[r2SCAN+rVV10] perovskite compound KNbO3, pseudomorphic (111) layer, biaxial strain ε∥ = 0%, sp. gr. Cm (remark: not checked against measurements; functionals give different space groups): strain-induced energy change ΔE from the zero-stress state = 0.1 meV per formula unit, mean in-plane stress (positive for tension) = -0.1 GPa
[r2SCAN+rVV10] Ruddlesden-Popper form of Ca4Ti3O10, epitaxial (001) film, 0% in-plane biaxial strain, P21/c symmetry (remark: not checked against measurements; the Ruddlesden-Popper cell can't hold tilts that may lower it): strain-induced energy change ΔE from the zero-stress state = 3.4 meV per formula unit, mean in-plane stress (positive for tension) = 0.0 GPa